Ti4VGe3 (space group P-31m) (element: V, hole: whole) was studied in r2SCAN, with a whole hole (remark: may be 1 to 2 eV off in a magnet with no gap), where its V K-edge energy at the first inflection point (full core hole) equals 5468.0 eV, its photon energy of the first V K-edge NEXAFS peak (FCH) equals 5477.3 eV and its energy of the strongest V K-edge peak (full core hole) equals 5477.3 eV.